Simulation summary

crystal; space group; functional; result; measured
tetragonal Ga1 Mn3 Pt4; I4/mmm, tetragonal; DFT (r2SCAN); "log moment slope with log volume 0.40; hydrostatic bulk modulus 183 GPa"; -
tetragonal Au3 Bi1 Ga4 Sr2; P4̄m2, tetragonal; DFT (r2SCAN); "quadrupole coupling size (Bi) 495 MHz; highest NQR line (Bi) 82.5 MHz"; -
zeta-Fe2N-type W₂C; -; DFT (r2SCAN); formation energy -0.01 eV per atom; W2C (hexagonal): formation enthalpy -26.4 kJ/mol (298 K)
AcCr4Se8; R-3m; r2SCAN+rVV10; "nearest neighbours (Cr–Se) 2.49 Å; nearest neighbours (Ac–Se) 3.04 Å"; -